First-principles data

CsLi2Br2Cl in Cmcm
functional: r²SCAN+rVV10 shifted to the HSE06 gap
refractive index at 589 nm for light polarized along a: 1.69
b-axis refractive index at 589 nm: 1.68
real part of the refractive index for E ∥ c at 589 nm: 1.69